Computed values

formula & symmetry & system & method & remark & result \\
\hline
tetragonal TiSi$_4$O$_{10}$ & I-4 & - & HSE & - & net magnetic moment 0.00 μB/atom \\
TcSi & Pm-3m & (100) surface & r²SCAN & - & work function 4.88 eV \\
monoclinic Nb$_4$Na$_{11}$O$_{16}$ & C2/m & - & HSE & - & calculated least direct gap 0.29 eV \\
orthorhombic Ag$_2$SeO$_4$ & Fddd & - & HSE & - & calculated least direct gap 2.52 eV; calculated band gap with spin-orbit coupling 2.36 eV; density 5.56 g/cm³; energy above competing phases -67 meV/atom \\
tetragonal Pt$_2$Pd$_3$Ni(100) surface & P4/mmm & - & r²SCAN & - & work function 4.84 eV \\
rhombohedral Ir$_3$PtPb$_4$O$_{14}$ & R-3m & neutral oxygen monovacancy (V$_\text{O}$), O-rich regime & GGA-PBEsol & - & formation energy 0.32 eV \\
orthorhombic ScLi$_2$O$_2$F & Pmmn & - & HSE & - & calculated band gap 6.19 eV \\
tetragonal BiY$_4$Se$_4$ & I4/m & - & r²SCAN & - & net magnetic moment 0.00 μB/atom \\
Ni2RuPt4Ag2 & P-3m1 & - & r²SCAN & the magnetic order is undecided & largest atomic moment 1.09 μB; magnetisation 0.27 T; size of the spin polarisation at Fermi level 34 %; lead of parallel spins over the best other order 2 meV per magnetic atom \\
KYZrO4 & Pbcm & - & HSE & - & calculated least direct gap 5.06 eV \\
tetragonal PdSr$_2$Se & I4$_1$/amd & - & r²SCAN & - & volume 30.4 Å³/atom \\
hexagonal Bi$_4$SnTi$_3$Cs & P6/mmm & - & r2SCAN+rVV10 & - & density 7.52 g/cm³; cohesive energy 3.63 eV/atom; states at Fermi level 0.543 per eV per atom \\